* Ca and Si co-doped wurtzite AlN (8.33% and 8.33% of cation sites, respectively), (0001) film, εxx = εyy = +1%, single SQS cell (Al40Ca4Si4N48), single ferroelectric domain: LDA (remark: not checked against measurements) C11 332 GPa, C12 124 GPa, C13 114 GPa, C33 296 GPa, C44 104 GPa